{"compound": "H3KO6Se2", "space_group": "Pbcn", "method": "optB88-vdW", "cell parameter a [Å]": 15.995, "lattice parameter b [Å]": 6.177, "lattice parameter c [Å]": 6.313}